ωB97M-V//ωB97X-D3(BJ) gives gaseous SiF3(dmp) (name: (3-dimethylaminopropyl)trifluorosilane) a ΔE_relax (cation, neutral geometry → rearranged cation geometry) of -1.90 eV.
ωB97M-V//ωB97X-D3(BJ) predicts that gaseous SiHClI (name: chloroiodosilyl radical) has a change in cation energy upon geometry optimization from the neutral structure of -1.00 eV and an anion energy change on optimisation from the neutral molecule's geometry of -0.90 eV.
ωB97M-V//ωB97X-D3(BJ) predicts that gaseous ClF (name: chlorine monofluoride) has a change in cation energy upon geometry optimization from the neutral structure of -0.16 eV and an anion energy change on optimisation from the neutral molecule's geometry of -1.95 eV.
ωB97M-V//ωB97X-D3(BJ) gives gaseous WO2H (name: hydridodioxotungsten) a change in cation energy upon geometry optimization from the neutral structure of -0.50 eV.
ωB97M-V//ωB97X-D3(BJ) predicts that gaseous GaCl3(CO) (name: carbonyltrichlorogallium) has a change in cation energy upon geometry optimization from the neutral structure of -0.78 eV and an anion energy change on optimisation from the neutral molecule's geometry of -1.68 eV.
ωB97M-V//ωB97X-D3(BJ) predicts that gaseous Rh(iPr-amd) (name: (N,N'-diisopropylacetamidinato)rhodium) (remark: a ground state's spin is unsure; spin-contaminated) has a change in cation energy upon geometry optimization from the neutral structure of -0.21 eV.
ωB97M-V//ωB97X-D3(BJ) predicts that gaseous GaMe(vinyl) (name: methyl(vinyl)gallium) has a change in cation energy upon geometry optimization from the neutral structure of -1.18 eV and an anion energy change on optimisation from the neutral molecule's geometry of -0.45 eV.
ωB97M-V//ωB97X-D3(BJ) gives gaseous GeCl3(OtBu) (name: (tert-butoxy)trichlorogermane) (remark: the ion is at best metastable) a change in cation energy upon geometry optimization from the neutral structure of -0.78 eV.
ωB97M-V//ωB97X-D3(BJ) gives gaseous SnCl(NMe2) (name: chloro(dimethylamido)tin) (remark: a structure keeps a stray imaginary mode) a change in cation energy upon geometry optimization from the neutral structure of -0.52 eV.
ωB97M-V//ωB97X-D3(BJ) predicts that gaseous CN (name: cyano radical) has a change in cation energy upon geometry optimization from the neutral structure of -0.19 eV and an anion energy change on optimisation from the neutral molecule's geometry of 0.00 eV.
ωB97M-V//ωB97X-D3(BJ) predicts that gaseous SnCl3(NEt2) (name: trichloro(diethylamido)tin) (remark: the ion is at best metastable) has a change in cation energy upon geometry optimization from the neutral structure of -0.64 eV.
ωB97M-V//ωB97X-D3(BJ) gives gaseous ScMe (name: methylscandium) (remark: spin-contaminated; not a one-electron transition, so may not be a spectrum's first strong band) a change in cation energy upon geometry optimization from the neutral structure of 0.00 eV.
ωB97M-V//ωB97X-D3(BJ) predicts that gaseous InMe2(dmae) (name: (2-dimethylaminoethoxo)dimethylindium) has a change in cation energy upon geometry optimization from the neutral structure of -0.44 eV.
ωB97M-V//ωB97X-D3(BJ) gives gaseous Sc(vinyl)Cl2 (name: dichloro(vinyl)scandium) a ΔE_relax (cation, neutral geometry → rearranged cation geometry) of -1.19 eV and an E(anion, rearranged minimum) − E(anion, neutral geometry) of -0.41 eV.
ωB97M-V//ωB97X-D3(BJ) gives gaseous CoCl3 (name: cobalt trichloride) a ΔE_relax (cation, neutral geometry → rearranged cation geometry) of -0.83 eV and an anion energy change on optimisation from the neutral molecule's geometry of -0.37 eV.
ωB97M-V//ωB97X-D3(BJ) predicts that gaseous V(SH) (name: (sulfanyl)vanadium) has a change in cation energy upon geometry optimization from the neutral structure of -0.04 eV.
ωB97M-V//ωB97X-D3(BJ) gives gaseous Y(MeCp)2 (name: bis(methylcyclopentadienyl)yttrium) a change in cation energy upon geometry optimization from the neutral structure of -0.04 eV.
ωB97M-V//ωB97X-D3(BJ) gives gaseous GaClI2 (name: chlorodiiodogallium) a change in cation energy upon geometry optimization from the neutral structure of -0.48 eV and an anion energy change on optimisation from the neutral molecule's geometry of -1.30 eV.
ωB97M-V//ωB97X-D3(BJ) predicts that gaseous Ru(EtCp)Et(CO) (name: carbonyl(ethyl)(ethylcyclopentadienyl)ruthenium) has a change in cation energy upon geometry optimization from the neutral structure of -0.56 eV.
ωB97M-V//ωB97X-D3(BJ) gives gaseous MoO(OMe)2 (name: dimethoxooxomolybdenum) (remark: a ground state's spin is unsure) a change in cation energy upon geometry optimization from the neutral structure of -0.15 eV and an anion energy change on optimisation from the neutral molecule's geometry of -0.66 eV.
ωB97M-V//ωB97X-D3(BJ) gives gaseous GaMe2(OPh) (name: dimethyl(phenoxo)gallium) a change in cation energy upon geometry optimization from the neutral structure of -0.51 eV.
ωB97M-V//ωB97X-D3(BJ) predicts that gaseous TaCl4(NEtMe) (name: tetrachloro(ethylmethylamido)tantalum) (remark: the ion is at best metastable) has a change in cation energy upon geometry optimization from the neutral structure of -1.24 eV.
ωB97M-V//ωB97X-D3(BJ) predicts that gaseous [CuBr]2 (name: copper monobromide dimer) has a change in cation energy upon geometry optimization from the neutral structure of -0.27 eV and an E(anion, rearranged minimum) − E(anion, neutral geometry) of -0.93 eV.
ωB97M-V//ωB97X-D3(BJ) gives gaseous BHCl2 (name: dichloroborane) a change in cation energy upon geometry optimization from the neutral structure of -0.46 eV.